Pd₆SnPb (Fm3̄m) / DFT-LDA (remark: doubtful: it includes the strain energy of another functional's geometry) / enthalpy of mixing ΔH_mix from the Pm3̄m end members Pd₃Pb and Pd₃Sn 5.167 meV atom⁻¹